DFT results

PBEsol predicts that Mg4VN4 (P-43m) (spins alternating (111) planes) has a DOS near EF (about ±0.4 eV) of 0.324 states/eV per atom, a largest atomic spin magnetic moment of 0.893 μ_B and a total energy referenced to the ferromagnetically initialised calculation of 13.48 meV per V atom.
PBE gives Zn2SnGeO6 (R3) a ΔHf of -1.41 eV/atom.
PBE gives AlB2 (aluminum diboride) (No. 191) (in the MgB2 lattice) a density of states at the Fermi level of 0.143 states/eV per atom.
SevenNet-0 (machine-learned potential) predicts that Co3PdSiGe (Pm) has a cell volume per atom of 12.2 Å³/atom.
PBE+U gives Fe2 Mn3 O8 Ti1 (No. 12) a cell volume per atom of 11.7 Å³/atom.
PBE predicts that Ge1 In6 S1 (No. 187) (2 GPa) has a cell volume per atom of 29.8 Å³/atom.
EAM (force field) gives hcp rhenium ((0001) plane strained biaxially by +1.5%) a total energy per atom referenced to zero strain of 15.10 meV per atom and a mean in-plane stress σ∥ (positive = tensile) of 10.78 GPa.
PBEsol gives Co1 O1 Se1 Zn1 (No. 156) a ΔHf of -0.40 eV/atom.